DFT results

Within HSE06 on r2SCAN+rVV10 geometries, 3L MoSe$_2$/WSe$_2$/WSe$_2$ (bottom → top, AbA BaB AbA) (stacking listed bottom to top, anions in uppercase, layers strained to a common in-plane lattice constant) (remark: not checked against measurements) is found to have a share of the conduction band minimum on layer 2 from the bottom of 0.00 % and a share of the conduction band minimum on layer 3 from the bottom of 0.00 %.
Within HSE06 on r2SCAN+rVV10 geometries, a stack of MoS2, MoS2 and WS2 (bottom to top) in AbA BcB CaC stacking (stacking listed bottom to top, anions in uppercase, layers strained to a common in-plane lattice constant) (remark: not checked against measurements) is found to have a share of the conduction band minimum on layer 2 from the bottom of 0.00 % and a share of the conduction band minimum on layer 3 from the bottom of 0.00 %.